DFT results

HCOO adlayer on the Mo(110) surface, lateral cell area: 1.12 nm² | RPBE//rev-vdW-DF2 (remark: lies above a mixture of thinner and denser layers in rev-vdW-DF2) | mean formation energy per adsorbate (5.3 per nm², against H2O(g), CH4(g) and H2(g)) 1.09 eV | mean formation energy per adsorbate (8.9 per nm², against H2O(g), CH4(g) and H2(g)) 1.69 eV